Computed values

hcp Co (P63/mmc), (0001) surface, 11.9 Å film
functional: PBEsol
mean nearest-neighbour (NN) spacing: 2.402 Å
film thickness t from the outermost nuclear positions: 9.859 Å
closest atom–atom distance: 2.394 Å